Simulation summary

| Formula | Space group | System | Method | Remark | Result |
|---|---|---|---|---|---|
| Fe3SnGe | R-3m | - | PBEsol | - | volume 14.4 Å³/atom |
| Pu2Pt2In | P4/mbm | (100) surface, 3.8 Å film | r2SCAN+SOC | not the ground state | density of states within about 0.2 eV of the Fermi level 1.154 states/eV per atom; largest spin moment on one atom 5.163 μB; largest orbital moment on one atom, in size 1.504 μB |
| CaPdBN | P4/nmm | Sr substituting for Ca, 1 in 16 | r2SCAN | - | substitution energy 0.30 eV |
| Ti4P3 | I-43d | Se_{P} defect, 1 in 12 | r2SCAN+SOC | - | substitution energy 0.77 eV |
| AlInI4 | P21/m | neutral V_{I} defect (site 1 of 6), 24-atom cell | TASK | - | net spin moment of the cell 1 μB; largest spin moment on one atom 0.167 μB |
| La2SrS2F4(100) surface | I4/mmm | 8.0 Å film | MS0 | doubtful: it includes the strain energy of another functional's geometry | surface energy 0.68 J/m2 |
| Ba2InTaO6 | Fm-3m | Ca substituting for Ba, 25% Ca | GW (G₀W₀@PBEsol) | - | computed widest gap near the Fermi level 5.801 eV; computed gap between filled and empty levels 5.801 eV |
| plutonium(III) bromide (PuBr3) | Cmcm | - | PBEsol+U | doubtful | density of states within about 0.4 eV of the Fermi level 0.002 states/eV per atom |
| In8Ag3Au(111) surface | Pm-3m | 7.6 Å film | r2SCAN | doubtful | density of states within about 0.2 eV of the Fermi level 0.265 states/eV per atom |
| Nb5BGe3 | P63/mcm | neutral Ge vacancy, 36-atom cell | HSE06 | - | density of states within about 0.4 eV of the Fermi level 0.391 states/eV per atom |
| CuPd2Hf | I4/mmm | - | SevenNet-0 (machine-learned potential) | - | elastic constant C44 42.47 GPa; Poisson's ratio (Hill average) 0.416; longitudinal speed of sound in a polycrystal 4.088 km/s; transverse speed of sound in a polycrystal 1.553 km/s; elastic Debye temperature 209.4 K |
| Ir3LuB2 | P6/mmm | neutral V_{B} defect, 36-atom cell | r2SCAN+SOC | - | density of states within about 0.4 eV of the Fermi level 0.334 states/eV per atom |
| Pt3Fe3V2 | C222 | - | r2SCAN | doubtful | density of states within about 0.4 eV of the Fermi level 0.633 states/eV per atom; spin polarisation near the Fermi level -45.58 %; largest spin moment on one atom 2.889 μB |
| CdPb3SeTe3 | Pmmm | neutral Pb_{Te} defect (site 1 of 2), 32-atom cell | PBEsol | doubtful: the moment doesn't fit the electron count, so bands are partly filled on this k-mesh | net spin moment of the cell 0.745 μB; largest spin moment on one atom 0.121 μB |
| GST-124 (GeSb2Te4) | R3m | 2D sheet, 2 layers | r2SCAN+rVV10 | doubtful | ionization energy 5.22 eV |
| SrAu2In | P63/mmc | neutral In-on-Au antisite, 32-atom cell | HSE06 | - | density of states within about 0.4 eV of the Fermi level 0.379 states/eV per atom |